r²SCAN on HSE06 geometries predicts that Te on Si's site next to Te on Si's site in diamond cubic Si in Fd-3m (charge +1, spin 1/2, about C3v symmetry, nucleus: Si with 4 Si at 2.34 to 2.36 Å, 5.75 Å from the atom with the most spin, mean of 3 alike) (remark: probably depends on the cell's size; the isotropic part lacks core polarization) has an isotropic hyperfine interaction with the ²⁹Si nucleus of -17.1 MHz and an anisotropic ²⁹Si hyperfine constant b (A∥ = a + 2b) of -0.38 MHz.
DD-PBE0 on HSE06 geometries predicts that Sc on Si's site in beta-Si3N4 in P63/m (charge 0, spin 1/2, about Cs symmetry, nucleus: Si with 4 N at 1.71 to 1.74 Å, 1.74 Å from the atom with the most spin, the lower in isotropic coupling's size of 2 such) (remark: the isotropic part lacks core polarization) has an isotropic hyperfine interaction with the ²⁹Si nucleus of 24.2 MHz and an anisotropic ²⁹Si hyperfine constant b (A∥ = a + 2b) of 0.33 MHz.
DD-PBE0 on HSE06 geometries gives F at an interstitial site paired with O at an interstitial site in zinc-blende Si<sub>0.5</sub>Ge<sub>0.5</sub> (an ordered alloy, charge 0, spin 1/2, about Cs symmetry, nucleus: Si with 4 Ge at 2.38 to 2.40 Å, 2.38 Å from the atom with the most spin) (remark: this charge is never the stable one; sensitive to the k-mesh; the isotropic part lacks core polarization) an isotropic hyperfine interaction with the ²⁹Si nucleus of -19.1 MHz and an anisotropic ²⁹Si hyperfine constant b (A∥ = a + 2b) of -4.61 MHz.
PBEsol on HSE06 geometries gives Al incorporated on the Si sublattice paired with F incorporated on the C sublattice in 4H-SiC (4H polytype, charge +1, spin 1/2, on the hexagonal site of Si and the quasi-cubic site of C, about Cs symmetry, nucleus: Si with 4 C at 1.87 to 1.89 Å, 3.08 Å from the atom with the most spin) (remark: this charge is never the stable one; the isotropic part lacks core polarization) an isotropic hyperfine interaction with the ²⁹Si nucleus of -25.7 MHz and an anisotropic ²⁹Si hyperfine constant b (A∥ = a + 2b) of -0.56 MHz.
hybrid DFT (HSE06) gives Al incorporated on the Si sublattice paired with K at an interstitial site in α-quartz SiO<sub>2</sub> in P3<sub>2</sub>21, No. 154 (charge +1, spin 1/2, about C1 symmetry, nucleus: Si with 4 O at 1.59 to 1.67 Å, 1.67 Å from the atom with the most spin) (remark: HSE06, which gave the structure, may spread the hole too far; the isotropic part lacks core polarization) an isotropic hyperfine interaction with the ²⁹Si nucleus of 21.3 MHz and an anisotropic ²⁹Si hyperfine constant b (A∥ = a + 2b) of -0.82 MHz.
r²SCAN on HSE06 geometries predicts that C incorporated on the N sublattice paired with P incorporated on the Si sublattice in sinoite (Si<sub>2</sub>N<sub>2</sub>O) (charge -1, spin 1/2, about C1 symmetry, nucleus: Si with 1 O at 1.63 Å and 3 N at 1.71 to 1.74 Å, 3.0 Å from the atom with the most spin) (remark: this charge is never the stable one; the isotropic part lacks core polarization) has an isotropic hyperfine interaction with the ²⁹Si nucleus of -28.4 MHz and an anisotropic ²⁹Si hyperfine constant b (A∥ = a + 2b) of -1.99 MHz.
PBEsol on HSE06 geometries predicts that Si incorporated on the La sublattice paired with Zr incorporated on the La sublattice in hexagonal La<sub>2</sub>O<sub>3</sub> (charge +1, spin 1/2, about Cs symmetry, nucleus: Si with 4 O at 1.64 to 1.70 Å, 1 Zr at 3.09 Å and 2 La at 3.23 Å, part of the defect, 3.09 Å from the atom with the most spin) (remark: this charge is never the stable one; the isotropic part lacks core polarization) has an isotropic hyperfine interaction with the ²⁹Si nucleus of -42.3 MHz and an anisotropic ²⁹Si hyperfine constant b (A∥ = a + 2b) of -0.38 MHz.
DD-PBE0 on HSE06 geometries gives Si on Zr's site next to Ti on Zr's site in monoclinic ZrO2 in P21/c (charge +1, spin 1/2, about C1 symmetry, nucleus: Si with 4 O at 1.64 to 1.68 Å, part of the defect, 2.83 Å from the atom with the most spin) (remark: a lower, rearranged state exists; the isotropic part lacks core polarization) an isotropic hyperfine interaction with the ²⁹Si nucleus of 18.7 MHz and an anisotropic ²⁹Si hyperfine constant b (A∥ = a + 2b) of 0.70 MHz.
hybrid DFT (HSE06) predicts that a substitutional Mg atom paired with a substitutional Si atom in C in Fd-3m, No. 227 (charge -1, spin 1/2, about Cs symmetry, nucleus: Si with 4 C at 1.83 to 1.94 Å and 1 Mg at 2.22 Å, part of the defect, 1.94 Å from the atom with the most spin) (remark: the isotropic part lacks core polarization) has an isotropic hyperfine interaction with the ²⁹Si nucleus of -1.25 MHz and an anisotropic ²⁹Si hyperfine constant b (A∥ = a + 2b) of -3.37 MHz.